DFT results

Y2In3 (Fdd2) | r²SCAN | mean Bader basin volume (Y): 18.6 Å³ | mean Bader basin volume (In): 31.2 Å³
monoclinic FrPtSb (P21/c, No. 14) | r2SCAN+rVV10 | mean Bader basin volume (Fr): 41.4 Å³ | mean Bader basin volume (Pt): 29.9 Å³ | mean Bader basin volume (Sb): 33.4 Å³
triclinic C20H32MnN6O12 (P-1, No. 2) | r2SCAN+rVV10 | mean Bader basin volume (N): 12.8 Å³ | mean Bader basin volume (H): 5.3 Å³ | mean Bader basin volume (Mn): 10.6 Å³ | mean Bader basin volume (C): 7.6 Å³ | mean Bader basin volume (O): 17.0 Å³
orthorhombic Ba2CuAg (Amm2, No. 38) | r²SCAN | mean Bader basin volume (Ba): 34.5 Å³ | mean Bader basin volume (Cu): 32.8 Å³ | mean Bader basin volume (Ag): 36.9 Å³
monoclinic C3H7ClN6 (C2/m, No. 12) | r2SCAN+rVV10 | mean Bader basin volume (C): 4.3 Å³ | mean Bader basin volume (H): 2.9 Å³ | mean Bader basin volume (N): 14.8 Å³ | mean Bader basin volume (Cl): 35.4 Å³
C24H28N4O14 (P1) | r2SCAN+rVV10 | mean Bader basin volume (C): 7.8 Å³ | mean Bader basin volume (H): 4.2 Å³ | mean Bader basin volume (O): 16.1 Å³ | mean Bader basin volume (N): 14.7 Å³
Li2SrGeO4 (P3121) | r²SCAN | mean Bader basin volume (Li): 3.0 Å³ | mean Bader basin volume (Sr): 16.7 Å³ | mean Bader basin volume (Ge): 8.1 Å³ | mean Bader basin volume (O): 16.2 Å³
rhombohedral Sr3AtO6 (R-3, No. 148) | r²SCAN | mean Bader basin volume (Sr): 18.0 Å³ | mean Bader basin volume (At): 13.4 Å³ | mean Bader basin volume (O): 17.9 Å³
tetragonal Y2Ni3GaGe4 (P-4m2, No. 115) | r²SCAN | mean Bader basin volume (Y): 15.2 Å³ | mean Bader basin volume (Ni): 14.8 Å³ | mean Bader basin volume (Ga): 15.5 Å³ | mean Bader basin volume (Ge): 18.3 Å³
Tl4HgPu3O12 (C2/m) | r2SCAN+U | mean Bader basin volume (Tl): 25.9 Å³ | mean Bader basin volume (Hg): 18.9 Å³ | mean Bader basin volume (Pu): 13.9 Å³ | mean Bader basin volume (O): 13.7 Å³
monoclinic K2PbIn2O6 (C2/m, No. 12) | r²SCAN | mean Bader basin volume (K): 19.3 Å³ | mean Bader basin volume (Pb): 14.3 Å³ | mean Bader basin volume (In): 12.2 Å³ | mean Bader basin volume (O): 15.7 Å³
monoclinic C13H10ClNO (P21, No. 4) | r2SCAN+rVV10 | mean Bader basin volume (C): 10.9 Å³ | mean Bader basin volume (H): 6.3 Å³ | mean Bader basin volume (O): 16.9 Å³ | mean Bader basin volume (N): 14.1 Å³ | mean Bader basin volume (Cl): 31.6 Å³